DFT results

formula & space group & case & functional & remark & result \\
\hline
cubic HfZr$_{3}$C$_{4}$ & Pm$\bar{3}$m, no. 221 & -2.4% biaxial strain in the (110) plane & PET-OMat-S (machine-learned potential) & - & atomic volume 12.5 Å3/atom \\
ScInAl2O6 & P-3m1 & at 6 GPa & TPSS & - & m$_{h}$* (harmonic average over directions) 1.545 mₑ \\
orthorhombic In$_{2}$PAs & Pmm2, no. 25 & +4.5% biaxial strain in the (001) plane & GFN1-xTB (tight binding) & - & atomic volume 28.0 Å3/atom \\
cubic Ag$_{4}$Br$_{3}$Cl & Pm$\bar{3}$m, no. 221 & - & PET-MAD-S 1.6 (machine-learned potential) & without LO-TO splitting & ω$_{max}$(Γ) 134 1/cm \\
monoclinic VPt$_{2}$Se$_{4}$Te$_{2}$ & C2/m, no. 12 & -0.8% uniaxial strain along [010] & PBE+D3(BJ) & - & atomic volume 21.6 Å3/atom \\
CaSrSn2O6 & P4/mmm & - & DFT (PBEsol) & - & cell parameter a 4.039 angstrom; lattice parameter c 8.076 angstrom; density ρ 5.811 g/cm^3; average nearest-neighbor distance ⟨d$_{NN}$⟩ 2.182 angstrom; min. NN distance for Sn 2.005 angstrom \\
cubic PbCaFeTaO$_{6}$ & F$\bar{4}$3m, no. 216 & at 9 GPa & DFT (PBE) & - & electronic density of states near the Fermi level (within about 0.2 eV) 0.393 states/eV per atom; spin polarisation of the electronic states near the Fermi level -100 % \\
tetragonal Pb$_{2}$BiNbO$_{6}$ & P4/mmm, no. 123 & - & r2SCAN meta-GGA & - & electronic density of states near the Fermi level (within about 0.2 eV) 0.173 states/eV per atom \\